Q: What does r²SCAN give for YScAs [I4/mmm]?
A: The net magnetic moment μ is 0.4 μB/atom.

Q: What does r2SCAN+rVV10 give for NaBiSeS [R3m]?
A: The density-of-states mass of conduction electrons is 0.35 m₀, the electron effective density of states (Nc) at 300 K is 5.3e+18 cm⁻³, the energy separation between the two lowest conduction bands is 1.24 eV, the hole effective mass m_h* is 1.1 m₀, the density-of-states mass m_d* for holes is 7.0 m₀ and the valence band effective density of states N_v at 300 K is 4.7e+20 cm⁻³.

Task: estimate the r²SCAN result for SrPd4Ag8 [I4/mmm].
Answer: imaginary dielectric function ε_2 (interband only) at 0.5 eV 58, imaginary dielectric function ε_2 (interband only) at 0.75 eV 52, imaginary dielectric function ε_2 (interband only) at 1 eV 35, imaginary dielectric function ε_2 (interband only) at 1.25 eV 19, imaginary dielectric function ε_2 (interband only) at 1.5 eV 12 and imaginary dielectric function ε_2 (interband only) at 2 eV 11

Task: estimate the HSE result for LiPr4CuO8 [Cmmm] (remark: 4f levels left out).
Answer: calculated band gap 2.8 eV

Task: estimate the r2SCAN+U result for AlWO4 [Cmmm].
Answer: m_e* along b 3.4 m₀, electron effective mass m_e* along the a direction 5.2 m₀ and electron effective mass along the c axis 6.8 m₀

Q: What does r²SCAN give for LaZn2Ge [P4/mmm]?
A: The average Bader volume per La atom is 21.6 Å3, the average Bader volume per Zn atom is 19.9 Å3 and the average Bader volume per Ge atom is 25.3 Å3.

Q: What does r2SCAN+rVV10 give for KLaCdBr6 [P-31c]?
A: The m_n* parallel to the (001) plane is 0.96 m₀ and the electron effective mass along the c axis is 5.6 m₀.

Q: What does r²SCAN give for PdPt9Sb2 [P4/mmm]?
A: The 4d-projected local density of states at the Fermi level per eV per palladium atom is 0.84, the 5d-projected local density of states at the Fermi level per eV per platinum atom is 0.75, the 5s-projected local density of states at the Fermi level per eV per antimony atom is 0.049 and the 5p-projected local density of states at the Fermi level per eV per antimony atom is 0.11.